Calculated properties

PBEsol on HSE06 geometries run on GaN, Mn_Ga–Va_N center, charge +3, spin 2, about Cs symmetry, nucleus: Ga with 4 N at 1.92 to 1.95 Å, 3.26 Å from the atom with the most spin, mean of 2 alike finished: quadrupole coupling eQVzz/h of ⁶⁹Ga = -9.40 MHz, net spin on the atom (in its Voronoi cell) = 0.017 electrons
r²SCAN on HSE06 geometries run on beta-Ga2O3, Ge_Ga–Zn_Ga center, charge +1, spin 1/2, on the Ga site with 4 O at a mean 1.84 Å and the Ga site with 4 O at a mean 1.84 Å, about C1 symmetry, nucleus: Ga with 6 O at 1.93 to 2.07 Å, 2.03 Å from the atom with the most spin (remark: the sign means little, as η is near 1) finished: quadrupole coupling eQVzz/h of ⁶⁹Ga = 10.5 MHz